Simulation summary

Formula & Symmetry & System & Method & Result \\
\hline
V3Cu & Cmmm & (010) surface, 9.7 Å film & optB88-vdW & density of states within about 0.2 eV of the Fermi energy 1.130 states/eV per atom \\
Y4CTe2 & C2/m & (001) surface, 21.8 Å film & r²SCAN & density of states within about 0.2 eV of the Fermi energy 0.551 states/eV per atom \\
Zr2VTe6 & C2/m & sheet, 1 layer & HSE06+D3(BJ) & density of states within about 0.2 eV of the Fermi energy 0.157 states/eV per atom; spin polarization near the Fermi level 6.05 %; maximum spin magnetic moment on a single atom 2.048 Bohr magnetons \\
Pd2Al & Pnma & (001)-oriented surface, film thickness 11.7 Å & mTASK & density of states within about 0.2 eV of the Fermi energy 0.365 states/eV per atom \\